First-principles data

Compound & Space group & Method & Remark & Result \\
\hline
RuCoP & Pnma, #62 & r2SCAN+rVV10 & - & mass density 8.46 g cm⁻³; energy above the convex hull of competing phases 155 meV atom⁻¹; cohesion energy 5.43 eV atom⁻¹; DOS(E$_F$) 0.35 per eV per atom \\
WHfN & P4/nmm, #129 & DFT-r2SCAN & - & cell volume per atom 13 Å^3/atom \\
Pd$_3$Ni$_2$Rb$_5$F$_{15}$ & R$\bar{3}$m, #166 & r2SCAN+U & - & mass density 5.13 g cm⁻³; energy above the convex hull of competing phases 1 meV atom⁻¹ \\
Bi$_2$Sm & Cmcm, #63 & DFT-r2SCAN & 4f levels left out & calculated energy gap 0.0 eV \\
orthorhombic LuLaO$_3$ & - & DFT-r2SCAN & - & clamped-ion permittivity ε$_∞$ computed with the r2SCAN functional 4.37 \\
Ca2TlN & Cmcm & r2SCAN+rVV10 & - & total magnetic moment per atom 0.0 μ_B/atom \\
CsCdAs & P63/mmc & DFT-HSE06 & - & calculated energy gap 0.5 eV \\
Ga$_2$ZnMn$_4$Zr & I4$_1$/amd, #141 & DFT-r2SCAN & - & total magnetic moment per atom 1.5 μ_B/atom \\
InNaSe$_2$ & R$\bar{3}$m, #166 & r2SCAN+rVV10 & - & calculated energy gap 1.5 eV \\
GaMn$_2$YGe & I4mm, #107 & DFT-r2SCAN & - & E$_{form}$ -0.6 eV atom⁻¹ \\
CuLi$_3$H$_5$ & P4/mbm, #127 & DFT-r2SCAN & - & cell volume per atom 8 Å^3/atom \\
Ca2Pt3O8 & R-3m & r2SCAN+rVV10 & - & total magnetic moment per atom 0.0 μ_B/atom \\
FeNi$_2$Ge & Fm$\bar{3}$m, #225 & DFT-r2SCAN & - & total magnetic moment per atom 0.0 μ_B/atom \\
La2AuO2F3 & P-3m1 & DFT-HSE06 & - & cell volume per atom 16 Å^3/atom \\
HfNa$_2$S$_3$ & C2/m, #12 & r2SCAN+rVV10 & - & E$_{form}$ -1.7 eV atom⁻¹ \\
Sr3CoO5 & P63 & DFT-r2SCAN & the magnetic order is undecided & largest local moment 2.93 μ_B; μ$_{0M}$ 0.00 T; energy gain of the FM state over the most stable alternative spin configuration -1 meV per magnetic atom \\